Computed values

Si(111) surface with each topmost Si atom bonded to one H atom, etch step (*Si)3SiH + Br(g) → (*Si)3Si• + HBr(g) (Br• taking H), A_cell = 1.15 nm²
functional: HSE06-D3(BJ)//r2SCAN+rVV10
remark: this method missed its lab check on barriers; a barrierless path may exist; semilocal DFT tends to lower or remove radicals' barriers; the saddle may be that of another motion
activation barrier with respect to the path's initial configuration: 0.00 eV

hydrogen-passivated Si0.5Ge0.5(100)-2×1 surface with a single H bonded to every dimer atom, etch step (*Ge)2(*SiH)Ge• + CH3F(g) → (*Ge)2(*SiH)GeF + CH3(g) (the dangling bond taking F from CH3F), A_cell = 1.22 nm²
functional: HSE06-D3(BJ)//r2SCAN+rVV10 with a ωB97M-V cluster correction
remark: r2SCAN+rVV10 missed its lab check on barriers; one random arrangement of the alloy; semilocal DFT tends to lower or remove radicals' barriers
E_act (adsorbed reactants → TS): 1.43 eV
TS energy relative to isolated reactants: 1.22 eV
backward activation energy E_a,b (adsorbed products as reference): 1.29 eV
overall activation energy (maximum energy rise from any state to any later state, desorption included): 1.43 eV

amorphous SiO2 with 4.1 × 10¹⁴ OH groups/cm², reaction O-H* + Si2Cl6 → O-SiCl3* + SiHCl3 (first ligand exchange; SiCl3 = trichlorosilyl), A_cell = 1.45 nm²
functional: HSE06-D3(BJ)//r2SCAN+rVV10 with a ωB97M-V cluster correction
remark: r2SCAN+rVV10 missed its lab check on barriers; a lower path may exist; one patch of a glass that a learned potential made
E_act (adsorbed reactants → TS): 1.68 eV
TS energy relative to isolated reactants: 0.79 eV
reverse energy barrier from the product state before desorption: 3.16 eV
overall activation energy (maximum energy increase from any state to any later state, including desorption): 1.68 eV

amorphous Ta2O5 with 4.7 OH per nm², reaction O-Ta(NtBu)(NEt2)2* + H2O → O-Ta(NtBu)(NEt2)(OH)* + HNEt2 (co-reactant's ligand exchange; following O-H* + Ta(NtBu)(NEt2)3 → O-Ta(NtBu)(NEt2)2* + HNEt2; the grafted Ta is bonded to one O of the surface), 1.27 nm² cell
functional: r2SCAN+rVV10
remark: this method missed its lab check on barriers; one patch of a glass that a learned potential made; the starting surface has a lower form
barrier height referenced to the adsorbed state: 0.36 eV
E_TS relative to separated reactants: -0.41 eV
energy barrier of the reverse surface reaction, from adsorbed products: 0.83 eV
overall activation energy, largest rise from any state to a later one, with desorption included: 0.86 eV

clean rutile GeO2(110) surface, etch step *GeF + HF(g) → *GeF-F + H (on 1 O) (HF splitting its H-F bond; once the site has reacted with 1 HF), A_cell = 1.07 nm²
functional: rev-vdW-DF2//r2SCAN+rVV10
remark: not checked against measurements; a higher saddle may lie on the way; other bonds change too; sensitive to the slab's thickness
E_act (adsorbed reactants → TS): 1.08 eV
TS energy relative to isolated reactants: 0.32 eV
reverse activation barrier: 0.27 eV

β-phase Si3N4 (0001) surface functionalized with fluorine at 6.0 atoms/nm² and NH at 6.0 groups/nm², etch step (*N)SiF3 + HF(g) → *NH + SiF4(g) (HF breaking the last Si-N back bond; once the site has reacted with 2 HF), A_cell = 1.50 nm²
functional: RPBE//r2SCAN+rVV10
remark: r2SCAN+rVV10 missed its lab check on barriers
E_act (adsorbed reactants → TS): 1.18 eV
TS energy relative to isolated reactants: 1.13 eV
backward activation energy E_a,b (adsorbed products as reference): 2.26 eV

H-covered GaN(000-1), reaction NH2(g) + H* → NH3(g) (abstraction by a radical) at a surface N atom, H on three top atoms in four, 1.05 nm² cell
functional: RPBE//r2SCAN+rVV10
remark: r2SCAN+rVV10 missed its lab check on barriers
barrier height referenced to the adsorbed state: 0.30 eV
E_TS relative to separated reactants: 0.13 eV
energy barrier of the reverse surface reaction, from adsorbed products: 0.48 eV
overall activation energy, largest rise from any state to a later one, with desorption included: 0.30 eV

Ge(110), with one H on each top Ge atom, etch step (*Ge)(*GeH)2GeBr + HBr(g) → (*GeH)2GeBr2 + *GeH (HBr breaking the Ge-Ge back bond), 1.36 nm² cell
functional: rev-vdW-DF2//r2SCAN+rVV10
remark: r2SCAN+rVV10 missed its lab check on barriers
E_act (adsorbed reactants → TS): 1.70 eV
TS energy relative to isolated reactants: 1.46 eV
reverse activation barrier: 1.72 eV